Computed values

Compound  Space group  Case  Method  Remark  Result
dissociation of adsorbed Si2 into 2 adsorbed Si atoms on Al/Ir-terminated IrAl(110)  -  -  rev-vdW-DF2  the saddle is mainly another motion than the bond's breaking  Si–Si separation in the transition state of the bond undergoing scission 2.68 Å; rigid-slab imaginary frequency at the first-order saddle point, given as a positive number 65 cm-1; net QTAIM charge on the adsorbate in the transition state 0.70 e; zero-point vibrational energy correction to the forward reaction barrier -0.01 eV
single Mn atom on unsupported 1H-phase MoSe2 monolayer with one Mo atom removed  -  -  r2SCAN+rVV10  this method missed its lab check  maximum binding energy over all sites, relative to the free atom (positive = bound) 7.81 eV; energy at the most stable site relative to bulk Mn -4.35 eV; most favourable site energy, adatom on the perfect sheet taken as zero -6.93 eV
monoclinic hafnia  P21/c  silver atom occupying a hafnium lattice site (Ag_Hf)  r2SCAN with HSE06 band edges  such peaks were too low in GaN  emission maximum assuming radiative hole capture by a center of charge -3 2.11 eV
a shorted capacitor of tetragonal (P4mm) PbTiO3 (001) between Pt(001) electrodes  -  17 cation planes thick, ending in PbO, fcc Pt strained to fit the film, abrupt single-domain model, with La in place of all the outermost cations at its top interface  RPBE on r2SCAN+rVV10 geometries  not checked against measurements; carriers spilled into the film in r2SCAN+rVV10, so barriers and fields reflect a pinned band edge, not the interface; a band edge is near the Fermi level in r2SCAN+rVV10, so carriers may spill into the film  difference in electron barrier height averaged over both contacts (upward minus downward polarisation) -0.90 eV
dehydrated amorphous SiO2 with strained, exposed Si sites and 1.4 free OH/nm²  -  surface O atom (bonded to Si, and to C of the adsorbate; 1.9 Å below the adsorbate-free surface's top heavy atom) beside reacted hexafluorobutadiene (inserted into a surface Si-O bond), coverage 0.69 × 10¹⁴ cm⁻²  r2SCAN ΔSCF on r2SCAN+rVV10 geometries  its lab check passed, but had no case like this; one small patch, and a learned potential made the glass; the surface is metastable, as it has a lower form; other products may be lower  BE(O 1s) relative to E_vac of the surface prior to adsorption (single-line experimental calibration) 539.13 eV; O 1s binding energy shift relative to the substrate peak 0.96 eV; initial-state contribution to the O 1s core-level shift relative to the substrate peak 0.96 eV; screening component of the substrate-referenced oxygen 1s binding-energy shift 0.00 eV
InGaZnO4 in the amorphous state  -  O atom (neighbours Ga at 1.87 Å (which has 4 O), Ga at 1.96 Å (5 O), Ga at 2.02 Å (6 O), In at 2.21 Å (6 O)), quenched sample no. 4, free of defects  r²SCAN  not checked against measurements; a learned potential made the glass  O 1s binding energy shift without final-state effects, relative to the O average in the defect-free film -0.26 eV
F-43m InAs host with magnesium incorporated at 3.7% of the indium lattice positions (6.6×10²⁰ cm⁻³)  -  ordered neutral dopants, r2SCAN+rVV10 lattice parameters of the pristine host, spin-orbit coupling neglected  LAK on r2SCAN geometries  not checked against measurements  host-core-aligned shift of the valence band maximum (VBM) with doping 0.035 eV; Bloch character retained by the valence band edge 99 %; projection of the VBM state onto Mg 0.3 %; shift of the conduction band minimum on doping, referenced to the host atomic cores 0.098 eV; fraction of spectral weight preserved at the conduction band edge 97 %; proportion of the CBM wavefunction residing on Mg 0.3 %
molybdenum boride (Mo3B2)  P4/mbm  -  r2SCAN + Boltzmann transport  this method missed its lab check  a-axis phonon-limited resistivity at 373 K 25.1 micro-ohm cm; c-axis phonon-limited resistivity at 373 K 36.8 micro-ohm cm; average electrical resistivity over crystal directions at 373 K, phonon scattering only 28.0 micro-ohm cm
short-circuited SrNbO3(001)/wurtzite Al0.67Sc0.33N(0001)/SrNbO3(001) capacitor with SrO-terminated electrodes  -  8 cation planes thick, ordered alloy with zigzag chains of the rarer cation, cubic perovskite SrNbO3 strained to fit the film, abrupt single-domain model, at the interface that the polarization points away from  r2SCAN+rVV10  not checked against measurements; an electrode reconstructed  areal density of contacts between nitrogen in the film and strontium in the electrode 14.5 per nm²; minimum distance between N in the film and Sr in the electrode 2.55 Å; average N(film)–Sr(electrode) bond length 2.80 Å; areal density of contacts between scandium in the film and oxygen in the electrode 1.2 per nm²; minimum distance between Sc in the film and O in the electrode 2.81 Å; average Sc(film)–O(electrode) bond length 2.81 Å
splitting of adsorbed Ta(NH)I into adsorbed TaNI and one hydrogen adatom on the nitrogen-terminated (10-11) plane of epsilon-phase TaN  -  -  rev-vdW-DF2  -  TS N···H distance (bond cleavage) 1.30 Å; rigid-slab imaginary frequency at the first-order saddle point, given as a positive number 1263 cm-1; net QTAIM charge on the adsorbate in the transition state 0.06 e; zero-point vibrational energy correction to the forward reaction barrier -0.15 eV
SiF3I/IrSi(011), Si-terminated, axes b < a < c  -  -  detailed balance with unit sticking on r2SCAN+rVV10//rev-vdW-DF2  the same calculation in rev-vdW-DF2 missed its lab check on binding energies  log10 k_des (s⁻¹) at 200 °C 11.3; log10 k_des (s⁻¹) at 300 °C 12.1; log10 k_des (s⁻¹) at 400 °C 12.6
copper  Fm-3m  free-standing 1.24 nm thick (111) film, slab of 6 atomic layers, ordered O adlayer (9 atoms/nm²) on the top surface  r²SCAN  magnetic here, unlike the bulk, perhaps spuriously; functionals differ widely on its moments  density of states at the Fermi energy per conductor atom 0.344 states/(eV atom)